{"formula": "MoOBr* → MoBr* + O* on Mo(321)", "xc": "optB88-vdW//rev-vdW-DF2", "remark": "the same calculation in rev-vdW-DF2 missed its lab check; the barrier may be far too high, as the path may not begin at the reactant's lowest pose", "activation barrier from the adsorbed reactant [eV]": 0.64}
{"formula": "non-crystalline In-Zn oxide of metal composition In:Zn = 5:1", "case": "O atom (bonded to 3 In and 1 Zn; 3.26 Å from the defect) at interstitial H (charge -1; as a hydroxyl; nearest metals In at 2.7 Å, In at 2.8 Å, In at 2.8 Å, In at 2.8 Å and In at 2.9 Å)", "xc": "r2SCAN", "remark": "such values missed their lab check; a learned potential made the glass; metals trap two of the electrons, and in HSE06 such forms are almost never as stable as charge +1; includes a lasting rearrangement of the glass", "quadrupole coupling C_Q of ¹⁷O [MHz]": 3.03, "field-gradient asymmetry η": 0.55}